Computed values

K2O6BrCl (R3m), +1.2% uniaxial strain along [1-100] by GGA-PBEsol -> ⟨ε⊥⟩ -0.420 %
Ni2Pt3Ge2Si3 (Cmmm) by r²SCAN+rVV10 -> average DOS within approximately ±0.2 eV of the Fermi level 0.373 states/eV per atom